DFT results

crystal & symmetry & case & functional & remark & IP [eV] \\
\hline
B$_7$N$_4$P$_3$ & Cm & nanosheet, 2 layers & TASK & doubtful & 3.84 \\
ZnInScSe$_3$ & Cmcm & (110)-oriented surface, 11.2 Å film & HISS & - & 5.84 \\
Zn$_2$HgMg$_2$Se$_5$ & I$\bar{4}$m2 & (100)-oriented surface, 8.3 Å film & PBEsol+D3 & - & 5.51 \\
HgMnK$_2$Cl$_6$ & P$\bar{1}$ & (110)-oriented surface, 7.2 Å film & HISS & not the ground state & 8.04 \\
antifluorite Mg$_2$Ge & - & (111)-oriented surface, 3.7 Å film & HSE06@PBE & - & 3.81 \\
InBa$_2$O$_3$Br & P4/nmm & (100)-oriented surface, 10.6 Å film & r2SCAN+D3(BJ)+SOC & - & 4.86 \\
RbScS2 & R-3m & (11-20) surface, 7.6 Å film & TASK & - & 4.57 \\
KNaCu2Te2 & P-3m1 & (11-20) surface, 8.8 Å film & HISS & - & 5.09 \\
InAl4PSb4 & I-4 & (100) surface, 9.6 Å film & MGGAC & - & 5.44 \\
AsS$_2$ & C2 & nanosheet, 2 layers & r2SCAN+D3(BJ) & doubtful: the cells may differ in a second way, such as a distortion that only some of them made, so their differences needn't come from the stated change & 5.74 \\
BiTeS & C2/m & (001) surface, 22.5 Å film & BLYP & - & 4.17 \\
Pb$_5$SSe$_3$Te & I4mm & (100)-oriented surface, 8.7 Å film & HISS & - & 5.05 \\
CaH$_2$F$_4$ & Fddd & (010)-oriented surface, 10.1 Å film & r2SCAN & - & 9.13 \\
ZrS2I2 & P-1 & sheet, 3 layers & HSE06+D3 & - & 6.56 \\
Mo$_4$WS$_4$Se$_6$ & - & tellurium atom occupying a selenium lattice site (TeSe) (site 1 of 6) in a sheet, 1 in 12 & optB86b-vdW & doubtful & 5.80 \\
Si$_2$Se & - & neutral antisite silicon on the selenium sublattice (SiSe) in a sheet, 24-atom cell & PBEsol & - & 4.89 \\